Within r²SCAN+DMFT at 600 K with no U on the anions and a fixed double counting, paramagnetic, from the conductivity under 0.5 eV, Mn7PdN2 (space group P4/mmm) is found to have a ħω_p (DMFT, σ(ω) integrated from 0 to 0.5 eV) of 3.38 eV.